Task: estimate the r2SCAN result for Al₄GaAg₃Ca₂ [P4̄m2].
Answer: product of resistivity and electron mean free path along the least favourable axis 18.3 ×10⁻¹⁶ Ω m²

Q: What does r2SCAN give for In₇Pt₂Y [I4/mmm]?
A: The product of resistivity and electron mean free path along the least favourable axis is 24.5 ×10⁻¹⁶ Ω m².